non-crystalline In-Zn oxide of metal composition In:Zn = 5:1, O atom (neighbours Zn at 2.06 Å (which has 4 O), In at 2.17 Å (5 O), In at 2.22 Å (6 O), In at 2.33 Å (5 O); 2.49 Å from the defect) at an O vacancy (charge 0; the missing O was bonded to 3 In and 1 Zn; nearest metals In at 2.1 Å, Zn at 2.1 Å, In at 2.1 Å, In at 2.4 Å and In at 3.8 Å) | r2SCAN with a full core hole (remark: such values missed their lab check; a learned potential made the glass; it may ionize in a larger cell) | oxygen K-edge absorption threshold shift ΔE relative to the same atom in the absence of the defect -0.19 eV | O K-edge XANES centroid shift (same atom, with defect minus without) -0.41 eV
amorphous phase of In-Ga-Zn-O with 1:2:1 cation stoichiometry, hydroxyl's O at interstitial H (charge +1) | r2SCAN with half a core hole (remark: such values missed their lab check; a learned potential made the glass; some sites include a lasting rearrangement of the glass) | shift in the O K-edge absorption threshold from that of the same atom with no defect, average of the 3 sites with bonds to 2 indium and 1 zinc atoms 2.14 eV | shift in the O K-edge absorption threshold from that of the same atom with no defect, average of the 5 sites with bonds to 1 indium and 1 gallium atoms 2.02 eV | mean O K-edge threshold shift with respect to the defect-free structure at the same site, 3 sites bonded to 1 In, 1 Ga and 1 Zn 1.99 eV | change in centroid energy of an atom's O K-edge absorption on introducing the defect, average of 32 sites 1.32 eV | first-moment (centroid) shift ΔE of the O K-edge absorption versus the same atom in the defect-free host, lowest of 32 sites 0.86 eV | O K-edge XAS center-of-mass shift relative to the same atom with no defect (top of the range over 32 sites) 2.13 eV
a-InGaZnO4 at a low density of 4.75 g/cm³, O atom (neighbours Zn at 1.92 Å (which has 4 O), In at 2.04 Å (4 O), In at 2.11 Å (5 O); 3.0 Å from the defect) at an O vacancy (charge 0; the missing O was bonded to 2 In and 1 Ga; nearest metals Ga at 1.6 Å, In at 1.8 Å, In at 2.4 Å, Ga at 3.4 Å and In at 3.6 Å) | LAK with a full core hole on r2SCAN geometries (remark: such values missed their lab check; a learned potential made the glass) | oxygen K-edge absorption threshold shift ΔE relative to the same atom in the absence of the defect -0.24 eV | O K-edge XANES centroid shift (same atom, with defect minus without) -0.02 eV
non-crystalline In-Zn oxide of metal composition In:Zn = 1:3, O atom (of a hydroxyl; neighbours Zn at 2.04 Å (which has 4 O), Zn at 2.07 Å (4 O), In at 2.31 Å (6 O); H at 1.005 Å; 1.01 Å from the defect) at interstitial H (charge +1; as a hydroxyl; nearest metals Zn at 2.2 Å, Zn at 2.5 Å, In at 2.7 Å, In at 2.8 Å and Zn at 2.8 Å) | LAK with a full core hole on r2SCAN geometries (remark: such values missed their lab check; a learned potential made the glass) | oxygen K-edge absorption threshold shift ΔE relative to the same atom in the absence of the defect 1.74 eV | O K-edge XANES centroid shift (same atom, with defect minus without) 0.88 eV
non-crystalline Ga-Zn oxide of metal composition Ga:Zn = 5:1, O atom (neighbours Ga at 1.87 Å (which has 4 O), Ga at 1.87 Å (4 O), Zn at 1.97 Å (4 O); 2.53 Å from the defect) at an O vacancy (charge 0; the missing O was bonded to 2 Ga and 1 Zn; nearest metals Ga at 1.4 Å, Ga at 1.6 Å, Zn at 2.3 Å, Ga at 2.8 Å and Ga at 3.2 Å) | r2SCAN with a full core hole (remark: such values missed their lab check; a learned potential made the glass) | oxygen K-edge absorption threshold shift ΔE relative to the same atom in the absence of the defect 0.26 eV | O K-edge XANES centroid shift (same atom, with defect minus without) -0.28 eV
non-crystalline In-Ga oxide of metal composition In:Ga = 1:2, O atom (of a hydroxyl; neighbours Ga at 2.08 Å (which has 5 O), Ga at 2.13 Å (5 O), In at 2.20 Å (6 O); H at 1.000 Å; 1.0 Å from the defect) at interstitial H (charge +1; as a hydroxyl; nearest metals In at 2.5 Å, In at 2.5 Å, In at 2.7 Å, Ga at 2.7 Å and Ga at 2.7 Å) | r2SCAN with a full core hole (remark: such values missed their lab check; a learned potential made the glass) | oxygen K-edge absorption threshold shift ΔE relative to the same atom in the absence of the defect 1.55 eV | O K-edge XANES centroid shift (same atom, with defect minus without) 0.77 eV
amorphous-phase Ga2O3, O atom (of a hydroxyl; neighbours Ga at 1.87 Å (which has 4 O), Ga at 1.98 Å (5 O); H at 0.983 Å; 0.98 Å from the defect) at interstitial H (charge +1; as a hydroxyl; nearest metals Ga at 2.4 Å, Ga at 2.5 Å, Ga at 2.8 Å, Ga at 3.0 Å and Ga at 3.1 Å) | r2SCAN with a full core hole (remark: such values missed their lab check; a learned potential made the glass; includes a lasting rearrangement of the glass) | oxygen K-edge absorption threshold shift ΔE relative to the same atom in the absence of the defect 0.84 eV | O K-edge XANES centroid shift (same atom, with defect minus without) 1.23 eV
amorphous phase of In-Ga-Zn-O with 3:2:1 cation stoichiometry, O atom (of a hydroxyl; neighbours Ga at 1.85 Å (which has 4 O), Zn at 2.18 Å (5 O); H at 0.972 Å; 0.97 Å from the defect) at interstitial H (charge +1; as a hydroxyl; nearest metals Ga at 2.4 Å, Zn at 2.5 Å, Ga at 3.1 Å, In at 3.2 Å and Zn at 3.7 Å) | r2SCAN with a full core hole (remark: such values missed their lab check; a learned potential made the glass) | oxygen K-edge absorption threshold shift ΔE relative to the same atom in the absence of the defect 2.00 eV | O K-edge XANES centroid shift (same atom, with defect minus without) 0.73 eV
amorphous phase of In-Ga-Zn-O with 1:4:1 cation stoichiometry, O atom (neighbours Ga at 1.90 Å (which has 4 O), Zn at 1.99 Å (5 O), Ga at 2.00 Å (3 O); 2.53 Å from the defect) at an O vacancy (charge 0; the missing O was bonded to 3 Ga; nearest metals Ga at 2.2 Å, Ga at 2.3 Å, Ga at 2.3 Å, Zn at 2.8 Å and Ga at 3.1 Å) | LAK with a full core hole on r2SCAN geometries (remark: such values missed their lab check; a learned potential made the glass; includes a lasting rearrangement of the glass) | oxygen K-edge absorption threshold shift ΔE relative to the same atom in the absence of the defect -1.14 eV | O K-edge XANES centroid shift (same atom, with defect minus without) -0.32 eV
amorphous phase of In-Ga-Zn-O with 2:1:3 cation stoichiometry, O atom (neighbours Zn at 1.93 Å (which has 4 O), Zn at 1.96 Å (4 O), Zn at 2.00 Å (4 O), In at 2.29 Å (5 O); 2.48 Å from the defect) at an O vacancy (charge +2; the missing O was bonded to 1 In, 1 Ga and 2 Zn; nearest metals Zn at 2.1 Å, Zn at 2.1 Å, In at 2.4 Å, Ga at 2.6 Å and In at 3.0 Å) | LAK with a full core hole on r2SCAN geometries (remark: such values missed their lab check; a learned potential made the glass) | oxygen K-edge absorption threshold shift ΔE relative to the same atom in the absence of the defect -0.10 eV | O K-edge XANES centroid shift (same atom, with defect minus without) 0.05 eV
non-crystalline In-Zn oxide of metal composition In:Zn = 2:1, O atom (neighbours Zn at 2.06 Å (which has 4 O), In at 2.12 Å (5 O), In at 2.16 Å (5 O), In at 2.52 Å (6 O); 1.9 Å from the defect) at an O vacancy (charge +2; the missing O was bonded to 3 In; nearest metals In at 1.9 Å, In at 2.2 Å, In at 2.5 Å, In at 3.0 Å and In at 3.2 Å) | LAK with a full core hole on r2SCAN geometries (remark: such values missed their lab check; a learned potential made the glass) | oxygen K-edge absorption threshold shift ΔE relative to the same atom in the absence of the defect -0.41 eV | O K-edge XANES centroid shift (same atom, with defect minus without) -0.01 eV
non-crystalline In-Ga oxide of metal composition In:Ga = 2:1, O atom (neighbours Ga at 2.03 Å (which has 5 O), In at 2.08 Å (4 O), In at 2.14 Å (6 O); 2.39 Å from the defect) at an O vacancy (charge +2; the missing O was bonded to 4 In; nearest metals In at 2.2 Å, In at 2.4 Å, In at 2.6 Å, In at 2.7 Å and In at 3.5 Å) | LAK with a full core hole on r2SCAN geometries (remark: such values missed their lab check; a learned potential made the glass) | oxygen K-edge absorption threshold shift ΔE relative to the same atom in the absence of the defect -0.59 eV | O K-edge XANES centroid shift (same atom, with defect minus without) -0.37 eV
amorphous In-Ga-Zn oxide (In:Ga:Zn = 2:3:1), O atom (of a hydroxyl; neighbours Ga at 1.93 Å (which has 4 O), Ga at 2.17 Å (5 O); H at 0.971 Å; 0.97 Å from the defect) at interstitial H (charge +1; as a hydroxyl; nearest metals Ga at 2.4 Å, Ga at 2.7 Å, Ga at 2.7 Å, Ga at 3.4 Å and In at 3.5 Å) | r2SCAN with half a core hole (remark: such values missed their lab check; a learned potential made the glass) | oxygen K-edge absorption threshold shift ΔE relative to the same atom in the absence of the defect 1.78 eV | O K-edge XANES centroid shift (same atom, with defect minus without) 0.93 eV
amorphous In-Zn oxide (In:Zn = 1:2), O atom (neighbours Zn at 1.92 Å (which has 3 O), Zn at 1.96 Å (4 O), Zn at 2.03 Å (4 O), Zn at 2.06 Å (5 O); 2.75 Å from the defect) at an O vacancy (charge +2; the missing O was bonded to 1 In and 3 Zn; nearest metals In at 2.3 Å, Zn at 2.4 Å, Zn at 2.5 Å, Zn at 2.7 Å and Zn at 3.3 Å) | r2SCAN with a full core hole (remark: such values missed their lab check; a learned potential made the glass) | oxygen K-edge absorption threshold shift ΔE relative to the same atom in the absence of the defect -0.17 eV | O K-edge XANES centroid shift (same atom, with defect minus without) -0.12 eV
amorphous In-Ga-Zn oxide (In:Ga:Zn = 4:2:3), O atom (of a hydroxyl; neighbours Ga at 2.11 Å (which has 6 O), In at 2.18 Å (6 O), In at 2.51 Å (6 O); H at 1.008 Å; 1.01 Å from the defect) at interstitial H (charge +1; as a hydroxyl; nearest metals Ga at 2.5 Å, In at 2.5 Å, In at 2.6 Å, Ga at 2.7 Å and In at 2.8 Å) | r2SCAN with half a core hole (remark: such values missed their lab check; a learned potential made the glass) | oxygen K-edge absorption threshold shift ΔE relative to the same atom in the absence of the defect 1.47 eV | O K-edge XANES centroid shift (same atom, with defect minus without) 1.32 eV
non-crystalline In-Zn oxide of metal composition In:Zn = 1:1, O atom (neighbours In at 2.14 Å (which has 5 O), In at 2.15 Å (4 O), In at 2.16 Å (4 O); 1.53 Å from the defect) at an O vacancy (charge +2; the missing O was bonded to 4 In; nearest metals In at 1.7 Å, In at 2.5 Å, In at 2.7 Å, In at 2.7 Å and Zn at 3.5 Å) | r2SCAN with half a core hole (remark: such values missed their lab check; a learned potential made the glass; the structure isn't a minimum in HSE06) | oxygen K-edge absorption threshold shift ΔE relative to the same atom in the absence of the defect 0.03 eV | O K-edge XANES centroid shift (same atom, with defect minus without) -0.18 eV